Calculated properties

## the aqueous cleavage of the P-O bond of PO(OH)2-OSi(OH)3 (a cluster model of phosphosilicate glass) by H3PO4, 3 further explicit waters, etchant at 1 mol/L, direct path with no adduct
PBE0-D3(BJ)/SMD//B3LYP-D4 results
remark: this method missed its lab check
ΔG‡ at 25 °C (maximum rise in G from the reactants or any prior minimum): 154.4 kJ/mol
log10 of the reaction rate per bond in 1/s from the Eyring equation at 25 °C with 1 M etchant: -14.3

## amorphous indium gallium zinc oxide with an atomic ratio of In:Ga:Zn = 4:2:3, In atom (bonded to 4 O and 1 H; to 5 O without the defect; 2.06 Å from the defect) at an O vacancy holding one H (charge +1; as H on metal; the missing O was bonded to 2 In and 1 Zn; nearest metals In at 2.0 Å, Zn at 2.1 Å, In at 2.1 Å, Ga at 3.5 Å and In at 3.5 Å)
LAK on r2SCAN geometries results
remark: such values missed their lab check, which had only other elements; a learned potential made the glass
¹¹⁵In quadrupolar coupling constant C_Q: 159 MHz

## a-GaZnO (Ga:Zn = 5:1), O atom (bonded to 2 Ga and 1 Zn; 3.77 Å from the defect) at an O vacancy holding two H (charge +2; as one H on metal and a hydroxyl; the missing O was bonded to 3 Ga; nearest metals Ga at 1.8 Å, Ga at 1.9 Å, Ga at 2.2 Å, Ga at 3.4 Å and Ga at 3.7 Å)
LAK on r2SCAN geometries results
remark: such values missed their lab check; a learned potential made the glass
C_Q (e²qQ/h) of ¹⁷O: 5.32 MHz

## amorphous SiO2 with 4.1 OH/nm², (tert-butyl)phosphine adsorbed, 1.45 nm² supercell, gas pressure 10 Pa
transition-state theory on optB88-vdW//r2SCAN+rVV10 results
remark: not checked against measurements; one patch of a glass that a learned potential made; the slab has a lower form
log10 θ_mol,eq (fractional, non-reactive) at 250 °C: -3.5

## VN/o-ZrO2/VN stack in short circuit ((001)-oriented Pca2_1 film, N-terminated (111) electrodes), 8 cation planes thick, rock-salt VN strained to fit the film, abrupt single-domain model, polarization counted from cubic fluorite, at the interface that the polarization points away from
r2SCAN+rVV10 results
remark: not checked against measurements; the electrode is strained by up to 5.0%; an electrode reconstructed; the film reconstructed here
O(film)–V(electrode) contacts per unit interface area: 7.5 per nm²
shortest O(film)–V(electrode) distance: 1.77 Å
average O–V contact length (O in the film, V in the electrode): 1.91 Å
Zr(film)–N(electrode) contacts per unit interface area: 2.5 per nm²
shortest Zr(film)–N(electrode) distance: 2.32 Å
average Zr–N contact length (Zr in the film, N in the electrode): 2.39 Å

## pyrrole adsorbed on bare α-Al2O3(0001), coverage 0.73 per nm², intact
r2SCAN+rVV10 results
electronic adsorption energy ΔE_ads, exothermic negative: -1.39 eV

## surface reaction CH3C(O)2CHC(C)O(ads) + O(ads) → CH3C(O)2CC(C)O(ads) + OH(ads) on Mo(110)
rev-vdW-DF2 results
remark: not checked against measurements
ΔE of reaction with adsorbates at infinite separation: 1.37 eV

## polar orthorhombic (Pca21) Hf0.5Zr0.5O2 with Sb on 12.5% of the cation sites and compensating vacancies on 3.12% of the O sites, stress-free, one quasi-random Hf14Zr14Sb4O62 cell, lowest unconstrained path found for polarization reversal in 32 formula units
LDA results
remark: not checked against measurements
ΔEsw (switching barrier): 27.6 meV per formula unit